MoCu3 (P63/mmc) was studied in EAM (force field), where its cell volume per atom equals 12.9 Å3/atom.